First-principles data

Crystal, Space group, System, Theory, Remark, Calculated band gap [eV], expt.
AlB5N3P3, Cm, -1.6% (001) biaxial strain, LDA, -, 0.27, -
CuPt-ordered GaAlAs2, R3m, +1% (0001) biaxial strain, PW91, -, 0.49, -
Ni4SiGe3, Pm, "+2% uniaxial strain along [001], other dimensions held", AM05, -, 0.00, -
CdPbP2, R3m, -, PBEsol, -, 0.00, -
AlB5P6, P-62m, at p = 2 GPa, PBE+D3(BJ), doubtful: the gap is so narrow that the bands may be crossed or inverted, 0.14, -
Ge5SiN8, F-43m, +1% biaxial strain in the (111) plane, LDA, -, 1.56, -
Fe3Co2Pt, P4/mmm, -1.5% (001) biaxial strain, PBEsol, -, 0.00, -
Ge2SSe, -, "nanosheet, isotropic in-plane strain of +2%", HSE06@PBE, -, 2.24, -
FeIr3Sn4, R3, -, r²SCAN, not the ground state, 0.00, -
Rb4SnO4, P-1, "[100] axis strained by +3%, remaining dimensions unchanged", PBEsol0, -, 4.22, -
Al2Zr2O7, C2/m, -, WC, -, 3.57, -
Li2Cu2NCl, Immm, +1% (010) biaxial strain, PBE0, -, 3.43, -
hafnium zirconate (HfZrO4), P-4m2, with the lattice vectors of HfGeO4, WC, -, 4.42, -
Sb2AlAs3, P3m1, -, WC, -, 0.00, -
CdZn4SSe4, Imm2, -, PBEsol, -, 1.29, -
InSbNP, P3m1, "ε_biax = +2% in the (0001) plane, all other strains zero", PBE+D3(BJ), -, 0.15, -
In2AlN3, P3m1, -, HSE06, -, 1.30, -
In2Ga2P3As, R3m, -, PBEsol, doubtful: the gap is so narrow that the bands may be crossed or inverted, 0.11, -
WMoS4, -, nanosheet, optB88-vdW, -, 1.70, -
In2GaAlN4, P3m1, -, GW (G0W0@PBEsol), -, 1.06, -
Sn2GeSiO8, I-4, +1.5% biaxial strain in the (100) plane, HSE06, -, 3.23, -
wurtzite AlAs, P63mc, +1.2% biaxial strain in the (10-10) plane, GW (G0W0@PBE), -, 2.18, unstrained AlAs (F-43m): band gap 2.16 eV (approximate)
Zr5C2N3, C2/m, -0.75% [100] uniaxial strain, r²SCAN, -, 0.00, -
GeBiSb3Te7, P3m1, -, LDA, -, 0.18, -
cubic CaTiO3, Pm-3m, -1% biaxial strain in the (001) plane, HSEsol, -, 3.28, "unstrained CaTiO3 (orthorhombic perovskite, Pnma): band gap 3.46 eV"
Ga2NP, P3m1, at p = 5 GPa, PBE, -, 0.00, -
Ga2NbSbO8, Cm, -, r²SCAN+D3(BJ), -, 3.27, -
RuCrCN, P6_3mc, at p = 7.5 GPa, r²SCAN+rVV10, -, 0.00, -
HfZr5N6, P-6m2, +2% (10-10) biaxial strain, rSCAN, -, 0.00, -
Co2Ni3Si10, Immm, -, PBE, -, 0.00, -
HoCoCd2Ga3, P-4m2, -3% (001) biaxial strain, PBE, -, 0.00, -
fluorite-type barium difluoride, -, +0.8% [111] uniaxial strain, PBEsol0, -, 9.26, unstrained BaF2 (Fm-3m): band gap 10.5 eV